Q: What does SCAN+rVV10 give for the (100) surface of CdHg4Se4Te (space group I-4m2) (8.8 Å film)?
A: The conduction band minimum below the vacuum level is 4.71 eV.

Q: What does GGA-PBEsol give for a neutral F vacancy in LiSrCrF6 (space group P312) (27-atom cell)?
A: The calculated widest band gap in the vicinity of the Fermi level is 1.150 eV and the calculated E_LUMO − E_HOMO is 1.150 eV.

Task: estimate the r²SCAN result for a (10-11)-oriented Ru4Ir surface (space group R-3m) (t_film = 4.6 Å).
Answer: work function Φ 4.99 eV

Q: What does r²SCAN give for the Na_{Zr} defect (8-fold site) in Zr3GeO8 (space group I-42m) (1-in-6 replacement)?
A: The ΔE_sub is 12.54 eV.

Task: estimate the optB88-vdW result for CoSnPb (space group P4/mbm) (remark: doubtful: it includes the strain energy of another functional's geometry).
Answer: formation energy 0.14 eV atom⁻¹

Task: estimate the HSEsol result for a (11-20)-oriented KRhSe2 surface (space group P-3m1) (t_film = 9.6 Å).
Answer: E_vac − E_VBM 4.11 eV

Task: estimate the GLLB-SC result for Sr3GeN3 (space group R-3).
Answer: directionally averaged hole effective mass (harmonic mean) 1.103 m_0

Task: estimate the r²SCAN result for a (11-20)-oriented KLaSSe surface (space group R3m) (t_film = 6.5 Å).
Answer: E_vac − E_VBM 4.30 eV